Computed values

1. SrReH9 (space group P63/mmc): DFT (r2SCAN) electrons per atom (filled shells, Re 5d) 6.1, band centre from the valence band top (filled shells, Re 5d) -2.05 eV, electrons per atom (filled shells, H 1s) 1.2, band centre from the valence band top (filled shells, H 1s) -2.16 eV
2. ordered Hf₀.₅Zr₀.₅Si (space group P2₁/m, #11): DFT (r2SCAN) electrons per atom (filled shells, Hf 5d) 3.3, band centre from the Fermi level (filled shells, Hf 5d) -2.64 eV, electrons per atom (filled shells, Zr 4d) 3.3, band centre from the Fermi level (filled shells, Zr 4d) -2.48 eV, electrons per atom (filled shells, Si 3p) 2.9, band centre from the Fermi level (filled shells, Si 3p) -3.95 eV
3. Tl₂GeS₃ (space group P1̄, #2): r2SCAN+rVV10 electrons per atom (filled shells, Tl 6s) 1.9, band centre from the valence band top (filled shells, Tl 6s) -4.10 eV, electrons per atom (filled shells, Tl 6p) 0.9, electrons per atom (filled shells, Ge 4s) 1.2, band centre from the valence band top (filled shells, Ge 4s) -10.06 eV, electrons per atom (filled shells, Ge 4p) 2.2
4. Ca₄Cu₃Sb₈ (space group P4̄m2, #115): r2SCAN+rVV10 electrons per atom (filled shells, Cu 3d) 9.8, band centre from the Fermi level (filled shells, Cu 3d) -3.37 eV, electrons per atom (filled shells, Sb 5s) 1.8, band centre from the Fermi level (filled shells, Sb 5s) -9.16 eV, electrons per atom (filled shells, Sb 5p) 3.9, band centre from the Fermi level (filled shells, Sb 5p) -2.52 eV
5. Mn₂PdTe₄ (space group Fd3̄m, #227): r2SCAN+rVV10 electrons per atom (filled shells, Te 5p) 4.4, band centre from the Fermi level (filled shells, Te 5p) -3.25 eV
6. TiCoNi (space group P3̄m1, #164): DFT (r2SCAN) electrons per atom (filled shells, Ti 3d) 3.0, band centre from the Fermi level (filled shells, Ti 3d) -2.46 eV, electrons per atom (filled shells, Co 3d) 7.8, band centre from the Fermi level (filled shells, Co 3d) -2.48 eV, electrons per atom (filled shells, Ni 3d) 8.8, band centre from the Fermi level (filled shells, Ni 3d) -2.35 eV
7. SnH6C2OSF2 (space group P-1): r2SCAN+rVV10 electrons per atom (filled shells, C 2p) 3.4, band centre from the valence band top (filled shells, C 2p) -5.18 eV, electrons per atom (filled shells, O 2p) 4.8, band centre from the valence band top (filled shells, O 2p) -3.35 eV, electrons per atom (filled shells, S 3p) 2.7, band centre from the valence band top (filled shells, S 3p) -4.58 eV
8. K₂SnBi₂ (space group C2/m, #12): r2SCAN+rVV10 electrons per atom (filled shells, Bi 6s) 1.8, band centre from the Fermi level (filled shells, Bi 6s) -10.75 eV, electrons per atom (filled shells, Bi 6p) 3.7, band centre from the Fermi level (filled shells, Bi 6p) -2.09 eV
9. Rh₂UO₆ (space group P4₂/mnm, #136): DFT (r2SCAN) electrons per atom (filled shells, O 2p) 4.6, band centre from the valence band top (filled shells, O 2p) -4.53 eV
10. La₄Co₂Rh (space group I4̄2d, #122): DFT (r2SCAN) electrons per atom (filled shells, Rh 4d) 8.4, band centre from the Fermi level (filled shells, Rh 4d) -2.36 eV
11. C₁₆H₄₀CuN₁₄ (space group I4/m, #87): r2SCAN+rVV10 electrons per atom (filled shells, Cu 3d) 9.4, band centre from the valence band top (filled shells, Cu 3d) -2.52 eV, electrons per atom (filled shells, C 2p) 3.1, band centre from the valence band top (filled shells, C 2p) -5.81 eV, electrons per atom (filled shells, N 2p) 3.2, band centre from the valence band top (filled shells, N 2p) -5.25 eV
12. HgAl₂O₄ (space group I4̄, #82): DFT (r2SCAN) electrons per atom (filled shells, Hg 5d) 9.9, band centre from the valence band top (filled shells, Hg 5d) -4.68 eV, electrons per atom (filled shells, Al 3p) 0.7, band centre from the valence band top (filled shells, Al 3p) -3.24 eV, electrons per atom (filled shells, O 2p) 5.2, band centre from the valence band top (filled shells, O 2p) -2.18 eV
13. MgCd₂F₆ (space group P4₂/mnm, #136): DFT (r2SCAN) electrons per atom (filled shells, Cd 4d) 10, band centre from the valence band top (filled shells, Cd 4d) -4.64 eV, electrons per atom (filled shells, F 2p) 5.8, band centre from the valence band top (filled shells, F 2p) -1.74 eV
14. Rb₂TcI₅Br (space group I4mm, #107): r2SCAN+rVV10 electrons per atom (filled shells, Br 4p) 5.4, band centre from the valence band top (filled shells, Br 4p) -2.25 eV
15. Fr₃Sb₅O₉ (space group P31m, #157): r2SCAN+rVV10 electrons per atom (filled shells, Sb 5s) 1.4, band centre from the valence band top (filled shells, Sb 5s) -6.09 eV, electrons per atom (filled shells, Sb 5p) 1.7, band centre from the valence band top (filled shells, Sb 5p) -3.10 eV, electrons per atom (filled shells, O 2p) 5.0, band centre from the valence band top (filled shells, O 2p) -2.44 eV
16. K₂VO₂(PO₄) (space group P2₁/c, #14): DFT (r2SCAN) electrons per atom (filled shells, O 2p) 4.9, band centre from the valence band top (filled shells, O 2p) -2.00 eV